First-principles data

Calculations on an O vacancy near the interface of SiO2 on 4H-SiC(1-100) (1.2 Å into the amorphous SiO2 from interface 2, at a site bonded to 2 Si) with DFT-HSE06 (remark: one site in one model; a metastable level; the defect moves or rebonds away from this site; this method missed its lab check) yield a transition level above valence band of 4H-SiC (0/-1) of 2.62 eV, a transition level below conduction band of 4H-SiC (0/-1) of 0.52 eV, a transition level above valence band of amorphous SiO2 (0/-1) of 5.08 eV, a transition level below conduction band of amorphous SiO2 (0/-1) of 2.39 eV, a transition level above valence band of 4H-SiC (-1/-2) of 2.39 eV and a transition level below conduction band of 4H-SiC (-1/-2) of 0.74 eV.